{"formula": "In3Pt2", "case": "(0001) film, around 11 angstroms thick, outermost indium swapped out for gallium", "xc": "PBEsol", "mean NN distance [Å]": 2.698, "height difference Δz between the highest and lowest atoms [Å]": 8.912, "distance from a substituent to the closest unsubstituted atom of the slab [Å]": 2.653}
{"formula": "Cu3NbS3Se", "sg": "R3m", "case": "neutral S vacancy, simulation box of 32 atoms", "xc": "HSE06", "calculated maximum gap around the Fermi energy [eV]": 1.964, "calculated electronic gap between occupied and empty levels [eV]": 1.964}
{"formula": "S2Se3Zn5", "sg": "Cm", "case": "Zn-site Fe (site 3 of 3), substituted fraction x = 1/15", "xc": "OFR2", "total spin moment m_s of the cell [Bohr magnetons]": 4, "largest single-site spin moment (m_max) [Bohr magnetons]": 3.308}
{"formula": "CdPb3S4", "sg": "Imm2", "xc": "optB88-vdW", "remark": "without LO-TO splitting", "highest-frequency Γ mode without LO–TO splitting [1/cm]": 240}
{"formula": "B2CoO6Sr2", "sg": "C2/m", "xc": "r2SCAN", "remark": "not the ground state", "a [Å]": 9.150, "cell length b [Å]": 5.110, "unit cell dimension c [Å]": 6.070}
{"formula": "Ga2Pd9Ta", "sg": "P4/mmm", "case": "Ga-site Al, substituted fraction x = 1/8", "xc": "HSE06", "remark": "doubtful: it includes the strain energy of another functional's geometry", "substitution energy [eV]": -0.58}
{"formula": "Ag2MgPt5 (100)", "sg": "I4/mmm", "case": "film 9.8 angstroms in thickness", "xc": "PBEsol", "surface formation energy [J/m^2]": 1.84}
{"formula": "Ba2Ga3Mg6", "sg": "P31m", "case": "Ga-site Si, substituted fraction x = 1/9", "xc": "v2-sregTM", "density of states within about 0.4 eV of the Fermi energy [states/eV per atom]": 0.631}
{"formula": "B4La3", "sg": "Immm", "case": "neutral B vacancy (site 2 of 2), simulation box of 35 atoms", "xc": "HISS", "density of states within about 0.4 eV of the Fermi energy [states/eV per atom]": 0.516}
{"formula": "Pd3V2 (110)", "sg": "I4/mmm", "case": "film 3.8 angstroms in thickness", "xc": "HSE06", "remark": "doubtful: it includes the strain energy of another functional's geometry", "surface formation energy [J/m^2]": 2.02}
{"formula": "Ag2NaSe2Tl", "sg": "P-3m1", "case": "Se-site Br, substituted fraction x = 1/18", "xc": "r2SCAN+D4+SOC", "remark": "doubtful: it includes the strain energy of another functional's geometry", "substitution energy [eV]": 0.02}
{"formula": "CoF6Li2Mg", "sg": "R3", "xc": "CAM-B3LYP", "volume [Å³/atom]": 10.1}
{"formula": "CoCu2Pt", "sg": "P4mm", "case": "Pt-site Ir, substituted fraction x = 1/8", "xc": "MS-B86bl", "density of states within about 0.4 eV of the Fermi energy [states/eV per atom]": 0.621, "spin polarization near the Fermi level [%]": -27.21, "total spin moment m_s of the cell [Bohr magnetons]": 16.23, "largest single-site spin moment (m_max) [Bohr magnetons]": 1.923}
{"formula": "Mg3MoO6", "sg": "R3", "xc": "MS-B86bl", "calculated maximum gap around the Fermi energy [eV]": 2.689, "calculated electronic gap between occupied and empty levels [eV]": 2.689}
{"formula": "Cl6K2SbTl", "sg": "R3", "case": "neutral Cl vacancy (site 1 of 2), simulation box of 30 atoms", "xc": "mBEEF", "calculated maximum gap around the Fermi energy [eV]": 1.229, "calculated electronic gap between occupied and empty levels [eV]": 1.229}
{"formula": "As2SSc6 (010)", "sg": "C2/m", "case": "film 5.6 angstroms in thickness", "xc": "BEEF-vdW", "WF [eV]": 3.58}
{"formula": "Ta6TiC7", "sg": "R-3m", "xc": "HSE06", "density of states within about 0.4 eV of the Fermi energy [states/eV per atom]": 0.256}
{"formula": "CoGeTi", "sg": "Pnma", "xc": "r2SCAN", "volume [Å³/atom]": 13.6}
{"formula": "CuMgP (10-10)", "sg": "P-62m", "case": "film 21.7 angstroms in thickness", "xc": "optB86b-vdW", "remark": "doubtful: it includes the strain energy of another functional's geometry", "surface formation energy [J/m^2]": 1.25}
{"formula": "Al5Sc6Zn (010)", "sg": "Cmmm", "case": "film 14.2 angstroms in thickness", "xc": "r2SCAN+D3(BJ)", "surface formation energy [J/m^2]": 1.63}
{"formula": "L21 InPd2Sc (110)", "case": "film 6.9 angstroms in thickness", "xc": "vdW-DF3-opt1", "density of states within about 0.2 eV of the Fermi energy [states/eV per atom]": 0.645}
{"formula": "Se2SnZn", "sg": "P63mc", "case": "sheet, number of layers: 2", "xc": "HSE06+D3(BJ)", "calculated E_gap [eV]": 1.09}
{"formula": "PdSnSe4", "case": "sheet", "xc": "HSEsol", "EA [eV]": 5.07}
{"formula": "Ge2Ti3Zr (100)", "sg": "I4mm", "case": "film 3.7 angstroms in thickness", "xc": "r2SCAN", "mean NN distance [Å]": 2.610, "slab thickness between the outermost nuclei [Å]": 2.192, "shortest interatomic contact [Å]": 2.517}